{"formula": "Sb3Se4", "sg": "R-3m", "xc": "HSE06+D3(BJ)", "remark": "doubtful: it includes the strain energy of another functional's geometry", "heat of formation [eV per atom]": -0.15}
{"formula": "PtSn2S6", "sg": "C2/m", "xc": "rev-vdW-DF2", "heat of formation [eV per atom]": -0.52}